- lithium hexafluorostannate (Li2SnF6) (P-31m, no. 162), under uniaxial strain of -0.5% in the [11-20] direction: DFT (r2SCAN) strain energy 0.072 meV per atom, σ (uniaxial, tension positive) -0.454 GPa
- CsCl-type ScRu, under uniaxial strain of -2.4% in the [001] direction: MACE-MPA-0 (machine-learned potential) strain energy 6.892 meV per atom, σ (uniaxial, tension positive) -5.557 GPa